Crystal	Case	Method	Remark	Result
ZB gallium arsenide	arsenic on the gallium site neighboring a beryllium atom occupying a gallium lattice site, charge -1, atom: As with 4 As at 2.57 to 2.64 Å, part of the defect	PBEsol ΔSCF on r2SCAN geometries	such values missed their lab check; one k-point can split like atoms by about 0.3 eV; less sure, as charge may have moved towards the hole	As 3d BE shift vs. pristine crystal 0.42 eV
Al<sub>2</sub>O<sub>3</sub>/GaAs(001) stack (As-terminated substrate)	As atom (bonded to 2 Ga at 2.39 to 2.48 Å and 1 Al at 2.56 Å; 4.8 Å from the defect's centre; 0.7 Å into the GaAs from the interface) at an As dangling bond (backed by two Ga and one Al) (charge -1; 0.7 Å into the GaAs from the interface) in a stack	r2SCAN ΔSCF on HSE06 geometries	atoms' shifts narrowly missed their lab check; one small model of the interface	shift in the arsenic 3d core-electron binding energy from its mean inside the pristine GaAs -0.92 eV
cubic boron arsenide	arsenic on the boron site neighboring arsenic on the boron site, charge 0, atom: As with 5 As at 2.36 to 2.64 Å, part of the defect	PBEsol ΔSCF on r2SCAN geometries	such values missed their lab check; one k-point can split like atoms by about 0.3 eV	As 3d BE shift vs. pristine crystal -0.41 eV